DFT results

tetragonal Ca2LaIn9 intermetallic in #123
functional: r2SCAN
bulk modulus: 47 GPa

hexagonal LaRh6Bi4 intermetallic in #187
functional: r2SCAN
bulk modulus: 139 GPa

monoclinic potassium silver sulfide K2Ag4S3 in #12
functional: r2SCAN
bulk modulus: 38 GPa

orthorhombic I in Cmce
functional: r2SCAN+rVV10
bulk modulus: 14 GPa
experimental value: bulk modulus 13.6 GPa (isothermal, pressure derivative assumed 5.2, diamond-anvil XRD)

tetragonal strontium magnesium palladium phosphide SrMgPd5P2 in #123
functional: r2SCAN
bulk modulus: 127 GPa

tetragonal Ag5(AsO4)Se in #129
functional: r2SCAN
bulk modulus: 65 GPa

hexagonal rubidium technetium hydride Rb2TcH9 in #189
functional: r2SCAN
bulk modulus: 17 GPa

Li8Ta2O9 in P-1
functional: r2SCAN
bulk modulus: 108 GPa

rhombohedral bismuth indium telluride BiInTe2 in #160
functional: r2SCAN+rVV10
bulk modulus: 27 GPa

trigonal SrMgAu2Ga2 intermetallic in #164
functional: r2SCAN
bulk modulus: 71 GPa

tetragonal Sc2Mg2Ag intermetallic in #139
functional: r2SCAN
bulk modulus: 57 GPa

hexagonal silver hafnium fluoride Ag2HfF6 in #189
functional: r2SCAN
bulk modulus: 89 GPa

CrMn2CuN in P-4m2
functional: r2SCAN
bulk modulus: 130 GPa

tetragonal yttrium gold silicide YAu6Si2 in #123
functional: r2SCAN
bulk modulus: 131 GPa

Ni2PtGa in P4/mmm
functional: r2SCAN
bulk modulus: 212 GPa

monoclinic barium titanium molybdenum oxide Ba3Ti2MoO9 in #12
functional: r2SCAN+U
bulk modulus: 176 GPa

La5Sn3O in I4/mcm
functional: r2SCAN
bulk modulus: 49 GPa

orthorhombic Mg2Pd3Sn intermetallic in #65
functional: r2SCAN
bulk modulus: 115 GPa

ScPd5Ag2 in I4/mmm
functional: r2SCAN
bulk modulus: 147 GPa

T′-Nd2CuO4 in I4/mmm
functional: r2SCAN
bulk modulus: 150 GPa

titanite-type CaAlSiO4F
functional: r2SCAN
bulk modulus: 140 GPa

monoclinic Cr(SeO3)2 in #14
functional: r2SCAN+U
bulk modulus: 36 GPa

SrMo2O5(SeO3)2 in P-1
functional: r2SCAN+rVV10
bulk modulus: 42 GPa

Y2RhIr3Ga4 in P-4m2
functional: r2SCAN
bulk modulus: 151 GPa